First-principles data

Q: What does PBEsol give for WSnO4 (space group I4_1md) (remark: doubtful: the cell and its end members may not have kept one structure)?
A: The energy of mixing ΔE_mix (reference states: SnO2 and WO2, both in space group P42/mnm) is 106.4 meV/atom.